{"compound": "trigonal Ag1 Cd1 La1 Sb2", "space_group": "No. 156", "system": "+4.5% shear strain between [11-20] and [1-100]", "method": "DFT (r2SCAN)", "remark": "without LO-TO splitting", "maximum zone-center phonon frequency (no LO-TO splitting) [cm⁻¹]": 143}
{"compound": "VCuAl", "space_group": "I4mm", "method": "DFT-PBEsol", "remark": "without LO-TO splitting", "maximum zone-center phonon frequency (no LO-TO splitting) [cm⁻¹]": 331}